Calculated properties

At the r²SCAN level, CsCl-type ErMg shows an imaginary part of the interband dielectric function at 0.5 eV of 22, an imaginary part of the interband dielectric function at 0.75 eV of 18, an imaginary part of the interband dielectric function at 1 eV of 15, an imaginary part of the interband dielectric function at 1.25 eV of 20, an imaginary part of the interband dielectric function at 1.5 eV of 25 and an imaginary part of the interband dielectric function at 2 eV of 17.
According to r²SCAN, orthorhombic Cu3Rh2Zn3 [No. 47] has an imaginary part of the interband dielectric function at 3 eV of 14 and an imaginary part of the interband dielectric function at 5 eV of 7.4.
According to r²SCAN, cubic AlMnPdRu [No. 216] has an imaginary part of the interband dielectric function at 3 eV of 16 and an imaginary part of the interband dielectric function at 5 eV of 6.9.
At the r²SCAN level, CaLa2MgRu [P4/mmm] shows an imaginary part of the interband dielectric function at 0.5 eV of 70, an imaginary part of the interband dielectric function at 0.75 eV of 51, an imaginary part of the interband dielectric function at 1 eV of 36, an imaginary part of the interband dielectric function at 1.25 eV of 27, an imaginary part of the interband dielectric function at 1.5 eV of 19 and an imaginary part of the interband dielectric function at 2 eV of 12.
At the r2SCAN+rVV10 level, AuSn2GeTe4 [P2/m] shows an imaginary part of the interband dielectric function at 0.5 eV of 28, an imaginary part of the interband dielectric function at 0.75 eV of 68, an imaginary part of the interband dielectric function at 1 eV of 80, an imaginary part of the interband dielectric function at 1.25 eV of 61, an imaginary part of the interband dielectric function at 1.5 eV of 44 and an imaginary part of the interband dielectric function at 2 eV of 34.
At the r²SCAN level, orthorhombic CuGaMg [No. 74] shows an imaginary part of the interband dielectric function at 0.5 eV of 61, an imaginary part of the interband dielectric function at 0.75 eV of 71, an imaginary part of the interband dielectric function at 1 eV of 60, an imaginary part of the interband dielectric function at 1.25 eV of 51, an imaginary part of the interband dielectric function at 1.5 eV of 45 and an imaginary part of the interband dielectric function at 2 eV of 24.
According to r²SCAN, Ca5RhAg4 [P4/mmm] has an imaginary part of the interband dielectric function at 0.5 eV of 39, an imaginary part of the interband dielectric function at 0.75 eV of 25, an imaginary part of the interband dielectric function at 1 eV of 19, an imaginary part of the interband dielectric function at 1.25 eV of 17, an imaginary part of the interband dielectric function at 1.5 eV of 11 and an imaginary part of the interband dielectric function at 2 eV of 7.8.
At the r²SCAN level, rhombohedral B2CaPt7Sr2 [No. 166] shows an imaginary part of the interband dielectric function at 0.5 eV of 43, an imaginary part of the interband dielectric function at 0.75 eV of 38, an imaginary part of the interband dielectric function at 1 eV of 48, an imaginary part of the interband dielectric function at 1.25 eV of 41, an imaginary part of the interband dielectric function at 1.5 eV of 35 and an imaginary part of the interband dielectric function at 2 eV of 15.
At the r²SCAN level, tetragonal AgFeZn2 [No. 123] shows an imaginary part of the interband dielectric function at 0.5 eV of 90, an imaginary part of the interband dielectric function at 0.75 eV of 56, an imaginary part of the interband dielectric function at 1 eV of 31, an imaginary part of the interband dielectric function at 1.25 eV of 23, an imaginary part of the interband dielectric function at 1.5 eV of 21 and an imaginary part of the interband dielectric function at 2 eV of 23.
At the r²SCAN level, B2 BeCu shows an imaginary part of the interband dielectric function at 0.5 eV of 21, an imaginary part of the interband dielectric function at 0.75 eV of 4.4, an imaginary part of the interband dielectric function at 1 eV of 1.7, an imaginary part of the interband dielectric function at 1.25 eV of 0.92, an imaginary part of the interband dielectric function at 1.5 eV of 0.56 and an imaginary part of the interband dielectric function at 2 eV of 0.27.
According to r2SCAN+rVV10, monoclinic Br5CuPr4 [No. 12] has an imaginary part of the interband dielectric function at 0.5 eV of 27, an imaginary part of the interband dielectric function at 0.75 eV of 17, an imaginary part of the interband dielectric function at 1 eV of 7.5, an imaginary part of the interband dielectric function at 1.25 eV of 4.4, an imaginary part of the interband dielectric function at 1.5 eV of 3.7 and an imaginary part of the interband dielectric function at 2 eV of 3.2.
At the r²SCAN level, tetragonal Cu4MgPd15 [No. 123] shows an imaginary part of the interband dielectric function at 3 eV of 9.6 and an imaginary part of the interband dielectric function at 5 eV of 5.4.
At the r²SCAN level, tetragonal Pd7Sb2Te2Zn [No. 139] shows an imaginary part of the interband dielectric function at 0.5 eV of 57, an imaginary part of the interband dielectric function at 0.75 eV of 52, an imaginary part of the interband dielectric function at 1 eV of 45, an imaginary part of the interband dielectric function at 1.25 eV of 34, an imaginary part of the interband dielectric function at 1.5 eV of 27 and an imaginary part of the interband dielectric function at 2 eV of 16.
At the r²SCAN level, orthorhombic GeSr [No. 63] shows an imaginary part of the interband dielectric function at 0.5 eV of 8.8, an imaginary part of the interband dielectric function at 0.75 eV of 8.6, an imaginary part of the interband dielectric function at 1 eV of 7.4, an imaginary part of the interband dielectric function at 1.25 eV of 4.0, an imaginary part of the interband dielectric function at 1.5 eV of 6.5 and an imaginary part of the interband dielectric function at 2 eV of 11.
According to r²SCAN, orthorhombic B6Nb2Ta3 [No. 65] has an imaginary part of the interband dielectric function at 0.5 eV of 78, an imaginary part of the interband dielectric function at 0.75 eV of 45, an imaginary part of the interband dielectric function at 1 eV of 34, an imaginary part of the interband dielectric function at 1.25 eV of 28, an imaginary part of the interband dielectric function at 1.5 eV of 24 and an imaginary part of the interband dielectric function at 2 eV of 19.
At the r2SCAN+rVV10 level, monoclinic SeTe2Y3 [No. 12] shows an imaginary part of the interband dielectric function at 0.5 eV of 68, an imaginary part of the interband dielectric function at 0.75 eV of 27, an imaginary part of the interband dielectric function at 1 eV of 22, an imaginary part of the interband dielectric function at 1.25 eV of 24, an imaginary part of the interband dielectric function at 1.5 eV of 12 and an imaginary part of the interband dielectric function at 2 eV of 5.1.